First-principles data

According to r2SCAN meta-GGA, Ag₂ZnAl (space group P2/m) has an enthalpy of formation of -0.01 eV/atom.